compound & system & functional & remark & result \\
\hline
clean (110) facet of W & reaction Hf(MeCp)2Me2 → C14H19Hf* + H* (by C-H scission; Hf(MeCp)2Me2 = dimethylbis(methylcyclopentadienyl)hafnium) at a full inhibitor layer of butanethiol (bound by BuSH → C4H9S* + ½ H2; 6.1 per nm²), cell footprint 1.48 nm², gas pressure set to 10 Pa & transition-state theory on r2SCAN+rVV10 & not checked against measurements; from a constrained structure, not a true saddle; the final products' energy is unknown; the inhibitors move aside, over an unknown barrier; with estimated vibrations & log10 of the net rate per site in s⁻¹ at 150 °C, ignoring competing reactions -76.2; log10 of the net rate per site in s⁻¹ at 250 °C, ignoring competing reactions -62.3; log10 of the net rate per site in s⁻¹ at 350 °C, ignoring competing reactions -52.8 \\
TiN (100), bare & reaction Ru(EtCp)2 → C14H17Ru* + H* (by C-H scission, on the surface's metal atoms; Ru(EtCp)2 = bis(ethylcyclopentadienyl)ruthenium) at a full inhibitor layer of diethyl disulfide (bound by Et2S2 → 2 C2H5S*; 2.8 per nm²), less one molecule per cell,, cell footprint 1.78 nm², gas pressure set to 10 Pa & transition-state theory on rev-vdW-DF2//r2SCAN+rVV10 & not checked against measurements; with estimated vibrations & Arrhenius Ea of the reaction from the adsorbed state at 250 °C 1.98 eV; log10 of the forward rate constant from the adsorbed state (s⁻¹) at 250 °C -5.6; log10 of the probability of reaction per gas-surface collision at 250 °C -18.5 \\
bare Ru(0001) & reaction CCTBA → Co2(CO)5(C6H10)* + CO* (CCTBA = dicobalt hexacarbonyl tert-butylacetylene) at a full inhibitor layer of butanethiol (bound by BuSH → C4H9S* + ½ H2; 5.7 per nm²), 1.57 nm² cell, gas at 10 Pa & transition-state theory on rev-vdW-DF2//r2SCAN+rVV10 & not checked against measurements; a surface atom is drawn up, over an unknown barrier; from a constrained structure, not a true saddle; the final products' energy is unknown; the inhibitors move aside, over an unknown barrier; with estimated vibrations & log10 of the net rate per site in s⁻¹ at 150 °C, ignoring competing reactions -68.1; log10 of the net rate per site in s⁻¹ at 250 °C, ignoring competing reactions -56.2; log10 of the net rate per site in s⁻¹ at 350 °C, ignoring competing reactions -48.0 \\
amorphous TiO₂ (4.1 OH/nm²) after the reaction O-H* + Ru(PhEt)(Et-chd) → O-Ru(PhEt)(Et-chd·H)* & reaction Ru(PhEt)(Et-chd·H)* + H2 → RuH(PhEt)(Et-chd·H)* + H* (with that H on an atom that held the fragment), cell footprint 1.46 nm², gas pressure set to 10 Pa & transition-state theory on HSE06-D3(BJ)//r2SCAN+rVV10 & not checked against measurements; a lower path may exist; one patch of a glass that a learned potential made; the precursor's own reaction is doubtful; with estimated vibrations & Arrhenius Ea of the reaction from the adsorbed state at 250 °C 1.16 eV; log10 of the site-normalised forward rate (s⁻¹) at 250 °C, reverse step neglected -6.7 \\
amorphous HfO2 with 6.7 OH per nm² & reaction Hf(NEtMe)4 → HfC12H32N4(H)* (in which the surface's O-H bond parts, with what it took from the surface in brackets; Hf(NEtMe)4 = tetrakis(ethylmethylamido)hafnium) at a full inhibitor layer of butylphosphonic acid (bound by BuPO3H2 + OH* → PC4H10O3* + H2O; 3.3 per nm²), less one molecule per cell,, 1.19 nm² cell, gas at 10 Pa & transition-state theory on ωB97M-V//r2SCAN+rVV10 & not checked against measurements; from a constrained structure, not a true saddle; one patch of a glass that a learned potential made; the product can fall back, so it assumes a further step that takes 1 s; with estimated vibrations & log10 of the net rate per site in s⁻¹ at 250 °C, ignoring competing reactions 1.7; log10 of the net rate per site in s⁻¹ at 350 °C, ignoring competing reactions -1.5 \\
clean (111) facet of Pt & reaction HfCl4 → HfCl3* + Cl* at a full inhibitor layer of aniline (bound by aniline → aniline*; 1.8 per nm²), cell footprint 1.67 nm², gas pressure set to 10 Pa & transition-state theory on optB88-vdW//r2SCAN+rVV10 & not checked against measurements; from a constrained structure, not a true saddle; the top may be a constrained point on the way into the layer; with estimated vibrations & decadic logarithm of the reverse reaction rate constant, k in s⁻¹, at 250 °C 3.7 \\
amorphous SiO₂ surface bearing 4.1 OH groups per nm² & reaction [C6H5O3P]H* + MoO2Cl2 → [C6H5O3P]MoO2Cl* + HCl at a full inhibitor layer of phenylphosphonic acid (bound by PhPO3H2 + OH* → PC6H6O3* + H2O; 3.4 per nm²), cell footprint 1.45 nm², gas pressure set to 10 Pa & transition-state theory on ωB97M-V//r2SCAN+rVV10 & not checked against measurements; one patch of a glass that a learned potential made; the slab has a lower form; with estimated vibrations & log10 of the net rate per site in s⁻¹ at 250 °C, ignoring competing reactions -1.5; log10 of the net rate per site in s⁻¹ at 400 °C, ignoring competing reactions -1.4; log10 of the net rate per site in s⁻¹ at 550 °C, ignoring competing reactions -1.2 \\
β-Si3N4(0001) with 6.0 OH and 6.0 NH per nm², carrying the product of O-H* + RuCp2 → O-Ru(C5H5)* + CpH & H2 adsorbed, 1.50 nm² supercell & transition-state theory on r2SCAN+rVV10 & not checked against measurements; the slab has a lower form & Ea(molecular desorption, 250 °C) in the Arrhenius rate law 0.47 eV; base-10 logarithm of the Arrhenius A factor for non-dissociative desorption in s⁻¹ at 250 °C 15.3; lg(k_des/s⁻¹), molecular desorption, T = 150 °C 9.6; lg(k_des/s⁻¹), molecular desorption, T = 250 °C 10.7; lg(k_des/s⁻¹), molecular desorption, T = 350 °C 11.4; lg(k_des/s⁻¹), molecular desorption, T = 450 °C 12.0 \\